DFT results

hydroxylated monoclinic HfO$_{2}$($\bar{1}$11) surface (2.3 terminal OH/nm², 2.3 bridging OH/nm²), O atom (in Br2HHfO; bonded to H and Hf, and to Hf of the surface) of the adsorbed product of the step O-HfBr3* + H2O → O-HfBr2(OH)* + HBr (earlier: HfBr4 binds at O-H and loses Br as HBr), coverage 0.76 × 10¹⁴ cm⁻² | HSE06 ΔSCF on r2SCAN+rVV10 geometries (remark: its lab check passed, but had no case like this; the product may have lower forms) | O 1s binding energy (referenced to the vacuum level of the adsorbate-free surface, calibrated to one measured line): 536.76 eV | O 1s binding energy shift relative to the substrate peak: 1.56 eV